Computed values

[Boltzmann transport with scattering in proportion to the density of states (r²SCAN's bands fitted to HSE06's, with spin-orbit coupling)] SnGeTeSe (#11), temperature: 900, bands: hse06: Seebeck coefficient S at 900 K and zero doping for a scattering rate proportional to the density of states = 69 uV/K
[Boltzmann transport with scattering in proportion to the density of states (r²SCAN's bands fitted to HSE06's, with spin-orbit coupling)] GaTlTeS (#69), temperature: 900, bands: hse06: Seebeck coefficient S at 900 K and zero doping for a scattering rate proportional to the density of states = -222 uV/K